r2SCAN+rVV10 predicts that orthorhombic Rb<sub>2</sub>MnSe<sub>2</sub> [Ibam] (remark: not the ground state) has a largest single-site spin moment (m<sub>max</sub>) of 4.442 μB.
HSE predicts that orthorhombic W<sub>2</sub>MoVO<sub>8</sub>(010) surface [Cmm2] (6.8 Å thick layer) has a largest single-site spin moment (m<sub>max</sub>) of 1.534 μB.